According to PBEsol, CRu3Zr in Pm-3m has a mean atomic volume of 13.3 A^3/atom.